First-principles data

FeSeO [P21/c], -1.2% (100) biaxial strain; GGA-PBEsol; energy difference ΔE with respect to the unstrained lattice: 4.490 meV/atom; mean in-plane stress σ∥ (positive = tensile): -5.131 GPa
AgCuHgSnTe4 [I-4], uniaxial strain ∥ [100]: -1.5%; SevenNet-0 (machine-learned potential); energy difference ΔE with respect to the unstrained lattice: 0.384 meV/atom; applied uniaxial stress (σ > 0 for tension): -0.243 GPa
In4AlP4Sb [R3m], uniaxial strain ∥ [0001]: -1%; MACE-MPA-0 (machine-learned potential); energy difference ΔE with respect to the unstrained lattice: 0.777 meV/atom; applied uniaxial stress (σ > 0 for tension): -0.931 GPa
V2Se3 [C2/m], uniaxial strain ∥ [010]: -1.6%; r2SCAN+D3(BJ); energy difference ΔE with respect to the unstrained lattice: 2.873 meV/atom; applied uniaxial stress (σ > 0 for tension): -2.959 GPa